First-principles data

amorphous SiO$_{2}$ with a surface OH density of 4.1 nm⁻², band of the symmetric C-H stretch of CH3 bonded to Si (2 modes per cell) at the reacting site after the step O-H* + SiMe3(OEt) → O-SiMe2(OEt)* + CH4, 1.5 nm² cell by GGA-PBEsol (remark: not checked against measurements; one small patch, and a learned potential made the glass; the product may have lower forms; rough, from few k-points) → infrared intensity (per cell, summed over both in-plane directions) 12 km/mol
β-Si3N4(0001) with 6.0 NH2 and 6.0 NH per nm², band of the antisymmetric Si-N stretch of N bonded to Hf and two Si (one mode per cell) at the reacting site after the step N-H* + N-HfCl3* → (N)2HfCl2* + HCl (earlier: HfCl4 binds at N-H and loses Cl as HCl), 1.5 nm² cell by rev-vdW-DF2 (remark: not checked against measurements; the product may have lower forms) → infrared intensity (per cell, field normal to the surface) 48 km/mol
Si (001) (2×1 phase, H-capped elsewhere), band of the symmetric N-H stretch of NH2 bonded to Ge (one mode per cell) at the reacting site after the step NH3(g) → NH2* + H* (at the two atoms of one dimer (bare Ge and bare Ge)), 2.4 nm² cell by r²SCAN+rVV10 (remark: not checked against measurements; the product may have lower forms) → infrared intensity (per cell, field normal to the surface) 2.2 km/mol